Calculations on MnP-type MoAs (Pnma) with DFT-r2SCAN yield a color coordinate L* of 73, a color coordinate a* of 5, a CIELAB yellow-blue coordinate b* of -3 and a colour coordinate C* (CIELAB) of 6. Calculations on GaIrMg$_2$ (P6$_3$/mmc, No. 194) with DFT-r2SCAN yield a color coordinate L* of 77, a color coordinate a* of -5, a CIELAB yellow-blue coordinate b* of -2 and a colour coordinate C* (CIELAB) of 5. Calculations on InAu$_6$Ag (Amm2, No. 38) with DFT-r2SCAN yield a color coordinate L* of 87, a color coordinate a* of 0.00, a CIELAB yellow-blue coordinate b* of 15 and a colour coordinate C* (CIELAB) of 15. Calculations on CaY2Zn9 (R-3m) with DFT-r2SCAN yield a color coordinate L* of 77, a color coordinate a* of 13, a CIELAB yellow-blue coordinate b* of 5 and a colour coordinate C* (CIELAB) of 14.